{"formula": "Hf2ZrNbO8", "sg": "P-42m", "xc": "SevenNet-0 (machine-learned potential)", "bulk modulus K [GPa]": 168}
{"formula": "NbHf₂C₂N", "sg": "P3m1", "xc": "MACE-MPA-0 (machine-learned potential)", "bulk modulus K [GPa]": 279}
{"formula": "SnSi₅C₆", "sg": "P3m1", "xc": "MACE-MPA-0 (machine-learned potential)", "bulk modulus K [GPa]": 198}
{"formula": "MgCdPI", "sg": "P3m1", "xc": "LDA", "bulk modulus K [GPa]": 31}
{"formula": "SnTiSi₂O₈", "sg": "Pmmm", "xc": "MACE-MPA-0 (machine-learned potential)", "bulk modulus K [GPa]": 214}
{"formula": "Cu₃Au₅", "sg": "I4/mmm", "xc": "MACE-MPA-0 (machine-learned potential)", "bulk modulus K [GPa]": 134}
{"formula": "barium selenide (BaSe)", "sg": "Fm-3m", "case": "lattice fixed to that of BaTe", "measured": "unstrained BaSe (NaCl type, Fm-3m): bulk modulus = 36 GPa (mean cation polyhedral modulus, equals crystal's by symmetry)", "xc": "r²SCAN", "bulk modulus K [GPa]": 15}
{"formula": "ordered In₀.₅Ga₀.₅S", "sg": "P6₃mc", "xc": "rVV10", "bulk modulus K [GPa]": 33}